Simulation summary

| Compound | System | Functional | Remark | Quadrupole coupling C_Q of ⁷¹Ga [MHz] |
|---|---|---|---|---|
| low-density non-crystalline InGaZnO4 (mass density 5.53 g/cm³) | Ga atom (bonded to 4 O; 3.15 Å from the defect) at an O vacancy (charge 0; the missing O was bonded to 2 In, 1 Ga and 1 Zn; nearest metals Ga at 1.4 Å, Zn at 1.6 Å, In at 2.5 Å, In at 2.9 Å and Ga at 3.1 Å) | LAK on r2SCAN geometries | such values missed their lab check; a learned potential made the glass; the sign means little, as η is near 1 | -25.5 |